crystal; space group; case; theory; remark; result
amorphous HfO2 with 6.7 OH per nm²; -; reaction O-H* + HfCp2Me2 → O-Hf(C5H5)Me2* + CpH (HfCp2Me2 = bis(cyclopentadienyl)dimethylhafnium), 1.19 nm² cell, gas at 10 Pa; transition-state theory on r2SCAN+rVV10; "this method missed its lab check on sticking probabilities; one patch of a glass that a learned potential made; with estimated vibrations"; "log10 of the net rate per site in s⁻¹, ignoring competing reactions (150 °C) -3.3; log10 of the net rate per site in s⁻¹, ignoring competing reactions (250 °C) -3.1; log10 of the net rate per site in s⁻¹, ignoring competing reactions (350 °C) -3.0; log10 of the net rate per site in s⁻¹, ignoring competing reactions (450 °C) -2.9"
nickel monoaluminide; Pm3̄m; cleavage fracture on (100) planes, interlayer spacing 1.43 Å at the cut, Ni termination on one face and Al on the other; PBEsol on rescaled r2SCAN geometries; "not checked against measurements; may be of another magnetic state"; "relaxed work of separation (both faces together, in the 1×1 cell) 5.23 J/m²; rigid work of separation (both faces together, unrelaxed) 5.41 J/m²; peak traction (in rigid separation, estimated at r2SCAN's peak opening) 28.6 GPa"
RuO(PhEt) adsorbed on Ru(10-11); -; PhEt: ethylbenzene; rev-vdW-DF2; -; "shortest bond from adsorbate Ru to surface Ru 2.53 Å; shortest bond from adsorbate C to surface Ru 2.16 Å; shortest bond from adsorbate O to surface Ru 2.04 Å; longest C-C bond length within the adsorbate 1.53 Å; Ru-C bond length within the adsorbate 2.44 Å; Ru-O bond length within the adsorbate 1.99 Å"
amorphous TiO₂ surface with an OH density of 4.1 nm⁻²; -; "reaction O-H* + Hf(NMe2)4 → O-Hf(NMe2)3* + HNMe2 (Hf(NMe2)4 = tetrakis(dimethylamido)hafnium) at a full inhibitor layer of (dimethylamino)trimethylsilane (bound by SiMe3(NMe2) + H* → SiC3H9* + C2H7N; 3.4 per nm²), less one molecule per cell,, 1.46 nm² supercell"; r2SCAN+rVV10; "not checked against measurements; one patch of a glass that a learned potential made"; "transition-state energy (relative to the separated reactants) -0.94 eV; activation barrier (from the adsorbed state) 0.01 eV; shift of the transition-state energy by the inhibitor (inhibited less uninhibited surface, each at its best site) 1.24 eV; reaction energy (from the separated reactants to the adsorbed products) -2.15 eV; reaction energy (from the separated reactants to the separated products) -1.40 eV"
parallel-stacked bilayer WSe₂ in AbA BcB registry; -; notation starts at the bottom, capitals mark anions, subject to a perpendicular field D/ε0, positive when directed upward, structure kept fixed, step is the potential change from the lower vacuum to the upper, net of the bare applied-field drop; LDA; not checked against measurements; "electrostatic potential step at -2 V/nm -2311.9 mV; electrostatic potential step at -1 V/nm -1189.2 mV; electrostatic potential step at -0.4 V/nm -515.8 mV; electrostatic potential step at 0 V/nm -66.7 mV; electrostatic potential step at 0.4 V/nm 382.4 mV; electrostatic potential step at 1 V/nm 1055.7 mV"
the reaction Ti(N(CH3)2)4* → Ti(N(CH3)2)3* + N(CH3)2* on Si-terminated TiSi(210) (axes b < c < a); -; -; r2SCAN+rVV10//rev-vdW-DF2; this method puts whole depositions too far uphill; reaction energy (each species adsorbed separately) -0.93 eV
molybdenum disilicide; I4/mmm; substitutional copper impurity at the silicon site, Δμi ≤ 0 and vacancy E_f ≥ 0 as the only bounds on the rich limits, no limits from other compounds; optB86b-vdW on r2SCAN geometries; "not checked against measurements; may not be converged with the cell's size"; "solution energy (Mo-rich, Cu from bulk Cu) 0.63 eV; solution energy (Si-rich, Cu from bulk Cu) 1.32 eV"
a-SiO₂ (4.1 OH/nm²); -; "band of the bend of OH bonded to Si (mixed with the Si-O stretch of OH bonded to Si; motion of the slab's own bonds; the 3rd highest in wavenumber of 3 such; one mode per cell) at the reacting site before the step O-H* + O-SiMe2(NMe2)* → (O)2SiMe2* + HNMe2 (earlier: SiMe2(NMe2)2 binds at O-H and loses NMe2 as HNMe2), cell area 1.5 nm²"; r2SCAN+rVV10; one small patch, and a learned potential made the glass; share of the named motion in the band 45 %
wurtzite ZnO; P63mc; Mn on Zn's site, charge +1, spin 2, about Cs symmetry, nucleus: Zn with 4 O at 1.95 to 2.00 Å, 3.28 Å from the atom with the most spin; HSE06; the isotropic part lacks core polarization; "principal ⁶⁷Zn hyperfine value (smallest in size) 0.96 MHz; principal ⁶⁷Zn hyperfine value (middle in size) 1.08 MHz; principal ⁶⁷Zn hyperfine value (largest in size) 1.56 MHz"
gaseous Hf(CF3)(OMe)3; -; name: trimethoxo(trifluoromethyl)hafnium; B2GP-PLYP-D3(BJ)//ωB97X-D3(BJ); "not checked against measurements; the ion is at best metastable; a dipole-bound anion wouldn't show in this basis"; adiabatic electron affinity -0.08 eV
rock salt titanium nitride; Fm3̄m; substitutional hafnium impurity at the titanium site; r²SCAN; not checked against measurements; "relaxation volume 5.1 Å³; slope of the formation energy with tensile biaxial strain in the (001) plane -146 meV/%; slope of the formation energy with tensile strain under uniaxial stress along [100] -60 meV/%"
wurtzite aluminum nitride; -; substitutional tin impurity at the aluminum site, -1 charge state, 1 × 10²⁰ defects per cm³, excluding phonon scattering by free carriers; HSE06 (partly with r2SCAN force constants) + T-matrix and Boltzmann transport; the same calculation in r2SCAN missed its lab check on dopants that give free carriers; "mean phonon-defect scattering rate from the mass change alone (2 THz) 1.9 ns⁻¹; mean phonon-defect scattering rate from the mass change alone (3 THz) 17 ns⁻¹; mean phonon-defect scattering rate from the mass change alone (4 THz) 160 ns⁻¹; mean phonon-defect scattering rate from the mass change alone (6 THz) 140 ns⁻¹; mean phonon-defect scattering rate from the mass change alone (8 THz) 59 ns⁻¹; mean phonon-defect scattering rate from the mass change alone (12 THz) 69 ns⁻¹"
wurtzite AlN with Dy on 8.33% of the cation sites; -; stress-free, one quasi-random Al44Dy4N48 cell, uniform polarization reversal through the layered hexagonal structure; HSE06 on r2SCAN+rVV10 geometries; 4f levels left out; calculated band gap (at the transition state) 4.0 eV
amorphous InGaZnO4 of low density (5.53 g/cm³); -; "O atom (bonded to 1 In and 2 Zn; 3.62 Å from the defect) at interstitial H (charge +1; as a hydroxyl; nearest metals Zn at 2.4 Å, Zn at 2.5 Å, Zn at 2.7 Å, In at 3.1 Å and Ga at 3.4 Å)"; LAK on r2SCAN geometries; "such values missed their lab check; a learned potential made the glass; includes a lasting rearrangement of the glass"; quadrupole coupling C_Q of ¹⁷O 5.08 MHz
rock-salt MgO with 6 Be for Mg in 16 formula units; -; lowest arrangement found, stress-free, space group P1, pseudocubic axes a ≤ b ≤ c, single domain at 0 K and fixed strain; PBEsol; "not checked against measurements; the rock-salt cell is probably only metastable; the rock-salt cell is far from its ideal form; r2SCAN+rVV10 misses the rise in permittivity seen in real (Be,Mg)O films"; "permittivity between fields of ±1 MV/cm (along c) 19.2; polarization induced by 1 MV/cm (along c, in the stiffer sense) 1.60 μC/cm²; energy density stored at 1 MV/cm (along c, in the stiffer sense) 0.79 J/cm³; polarization induced by 1 MV/cm (along c, in the softer sense) 1.63 μC/cm²; energy density stored at 1 MV/cm (along c, in the softer sense) 0.82 J/cm³"
amorphous Ga-Zn oxide (Ga:Zn = 2:1); -; "O atom (bonded to 3 Ga; 2.90 Å from the defect) at an O vacancy holding one H (charge -1; as H on metal; the missing O was bonded to 3 Ga; nearest metals Ga at 1.9 Å, Ga at 1.9 Å, Ga at 2.3 Å, Zn at 3.2 Å and Ga at 3.3 Å)"; r²SCAN; "not checked against measurements; a learned potential made the glass; metals trap two of the electrons, and in HSE06 such forms are almost never as stable as charge +1; without the cell's charged background, about 0.2 eV higher per unit of positive charge; with the core hole its sign may differ"; "initial-state O 1s binding-energy shift (relative to its element's mean in the defect-free film) 0.01 eV; initial-state O 1s binding-energy shift (relative to the same atom without the defect) -0.42 eV"
strontium-doped tetragonal Hf₀.₅Zr₀.₅O₂ (space group P42/nmc) with Sr on 6.25% of its cation sites and compensating vacancies on 3.12% of its O sites; -; epitaxially strained to the (111) plane of the polar phase at +2% biaxial strain, in its own lowest-energy orientation, single Hf₁₅Zr₁₅Sr₂O₆₂ SQS; r2SCAN+rVV10; the tetragonal cell is distorted, and is tetragonal only on average; "volume per cation site 34.31 Å³; mean in-plane stress (positive if tensile) 4.0 GPa"
gas-phase protolysis Rh(C2H4)2(acac) + HCl → Rh(C2H4)2Cl + Hacac; -; Hacac: acetylacetone (enol), acac: acetylacetonate; PW6B95-D3(BJ)//ωB97X-D3(BJ); the same calculation in ωB97M-V missed its lab check on transition metals' reaction enthalpies; reaction enthalpy at 298 K 49.5 kJ/mol
gas-phase electron-impact dissociative ionization e + LaCl₂I → LaCl₂⁺ + I + 2e; -; -; PBE0-D3(BJ)//ωB97X-D3(BJ); "not checked against measurements; includes a large, rough spin-orbit shift"; thermochemical threshold energy at 0 K 9.77 eV
gaseous OF; -; name: oxygen monofluoride; CCSD(T)//ωB97X-D3(BJ); -; "adiabatic ionization energy 12.69 eV; adiabatic electron affinity 2.24 eV"
CH3N(CH3)NH adsorbed on N-terminated ε-TaN(10-11); -; -; r2SCAN+rVV10//rev-vdW-DF2; the same calculation in rev-vdW-DF2 missed its lab check; formation energy (against CH4(g), NH3(g) and H2(g)) 0.97 eV
the reaction CF3CHO* → CF3CO* + H* on Ir(211); -; -; harmonic transition-state theory on r2SCAN+rVV10//rev-vdW-DF2; the same calculation in rev-vdW-DF2 missed its lab check on barriers; "log10 of the forward rate constant in s⁻¹ (200 °C) 12.0; log10 of the forward rate constant in s⁻¹ (300 °C) 12.2; log10 of the forward rate constant in s⁻¹ (400 °C) 12.3; log10 of the backward rate constant in s⁻¹ (300 °C, per site at unit coverages) 5.4; log10 of the reaction probability per collision from the gas (300 °C) 0.0"
amorphous In-Ga-Zn oxide (In:Ga:Zn = 1:3:2); -; O atom (bonded to 1 In and 2 Ga at 1.86 to 2.15 Å), defect-free, quenched sample 1; r²SCAN; "such values missed their lab check; a learned potential made the glass"; "quadrupole coupling C_Q of ¹⁷O 5.79 MHz; field-gradient asymmetry η 0.40"
(227)[11̄0] symmetric tilt CSL boundary (Σ = 57) in BCC Mo; -; -; RPBE; "not checked against measurements; the work of separation may be too high; may not be converged"; work of separation 3.87 J/m²
3C-SiC; F-43m; Ni on Si's site, net spin 1 μB at charge +1 and 2 μB at charge 0; DD-r2SCAN; "from an extrapolated curve; such barriers missed their lab check, and real ones can be far lower"; "classical capture barrier from the configuration-coordinate curves (electron capture at charge +1) 2.33 eV; classical capture barrier from the configuration-coordinate curves (hole capture at charge 0) 0.13 eV"
amorphous Ta₂O₅ surface with an OH density of 4.7 nm⁻²; -; "reaction [C5H7O2]* + MoCl5 → Cl* + [C5H7O2]MoCl4* at a full inhibitor layer of acetylacetone (enol) (bound by Hacac + OH* → C5H7O2* + H2O; 3.1 per nm²), 10 Pa gas pressure, 1.27 nm² cell"; transition-state theory on HSE06-D3(BJ)//r2SCAN+rVV10; "not checked against measurements; a higher saddle may lie on the way; an unconfirmed saddle; one patch of a glass that a learned potential made; the slab has a lower form; with estimated vibrations"; log10 of the rate constant of the reaction from the adsorbed state in s⁻¹ (400 °C) 1.9
hydrogen–manganese neutral-atom pair in isolation; -; pair potential normalized to the Coulomb repulsion of the bare nuclei, lowest electronic state obtained; scalar-relativistic r2SCAN; not checked against measurements; "screening function (0.6 Å apart) 0.0593; screening function (0.7 Å apart) 0.0399; screening function (0.8 Å apart) 0.0264; screening function (0.9 Å apart) 0.0164; screening function (1 Å apart) 0.00893; screening function (1.1 Å apart) 0.00327"
vanadium substitutional V_Hf in free-standing ML 1T-HfS₂; -; -; dielectric-dependent range-separated hybrid r2SCAN; "one charge is never the lowest in HSE06 (negative U); such values missed their lab check"; "transition level above valence band (+2/+1) 0.55 eV; transition level below conduction band (+2/+1) 2.50 eV; transition level relative to the vacuum level (+2/+1) -6.94 eV"
gas-phase reaction WCl5 + SiH(OSiH3)3 → WHCl4 + SiCl(OSiH3)3; -; "second reactant: a molecular model of a hydride; surface modeled: silica"; PW6B95-D3(BJ)//ωB97X-D3(BJ); "not checked against measurements; strong spin-orbit coupling is left out"; activation enthalpy at 298 K (from separated reactants, doublet path) 28.3 kJ/mol
cubic diamond (carbon); -; complex of a carbon vacancy and substitutional silicon, most favourable atomic arrangement for each defect charge; DD-r2SCAN; -; "relaxation volume (charge -1, Fermi level at the valence band top) 3.0 Å³; relaxation volume (charge -1, Fermi level at the conduction band bottom) 2.2 Å³; slope of the formation energy with tensile biaxial strain in the (001) plane (charge -1, Fermi level at the valence band top, minimum over orientations) -203 meV/%; slope of the formation energy with tensile biaxial strain in the (001) plane (charge -1, Fermi level at the valence band top, maximum over orientations) -137 meV/%; slope of the formation energy with tensile strain under uniaxial stress along [110] (charge -1, Fermi level at the valence band top, minimum over orientations) -270 meV/%; slope of the formation energy with tensile strain under uniaxial stress along [110] (charge -1, Fermi level at the valence band top, maximum over orientations) 83 meV/%"
gaseous Rh(Me-amd)(CO)2; -; 10 Pa in 100 Pa of N2, Me-amd: N,N'-dimethylacetamidinate; unimolecular rate theory on ωB97M(2)//PBE0-D3(BJ); the same calculation in ωB97M-V missed its lab check on main-group rates; "log10 of an upper bound on the total one-step unimolecular decomposition rate in s⁻¹ (100 °C) -12.9; log10 of an upper bound on the total one-step unimolecular decomposition rate in s⁻¹ (200 °C) -6.3; log10 of an upper bound on the total one-step unimolecular decomposition rate in s⁻¹ (300 °C) -2.1; log10 of an upper bound on the total one-step unimolecular decomposition rate in s⁻¹ (400 °C) 0.9; temperature at which an upper bound on the total one-step unimolecular decomposition rate reaches 0.01 s⁻¹ 300 °C"
wurtzite-type GaN with lithium substituted on 12.5% and niobium on 12.5% of the cation sites; -; zero pressure, single Ga₃₆Li₆Nb₆N₄₈ SQS realization, lowest switching path found with all atoms free to move independently, 48 f.u.; r²SCAN; "not checked against measurements; the saddle is unconfirmed"; switching barrier 63.5 meV per formula unit